With PET-OMat-S (machine-learned potential), we obtain for the (110) surface of TiPtCuAl (space group F-43m) (8.6 Å film) a surface formation energy of 1.60 J/m^2. Calculations on a 2D slab of monoclinic Se5Sn (space group C2/m) (4 layers thick) with HSE06+D3 yield a cleavage energy E_cl of 0.24 J/m^2. Calculations on SrHF (space group P4/nmm) with r2SCAN meta-GGA yield a calculated E_g^dir of 3.264 eV. Calculations on rhombohedral AgCu (space group R-3m) with PET-OMat-S (machine-learned potential) yield a bulk elastic modulus of 106 GPa.